Simulation summary

## cubic CsRbNbVN4 [F-43m]
BEEF-vdW results
remark: doubtful: the cell and its end members may not have kept one structure
ΔH_mix relative to CsRbV2N4 (F-43m) and CsRbNb2N4 (F-43m): 5.178 meV atom⁻¹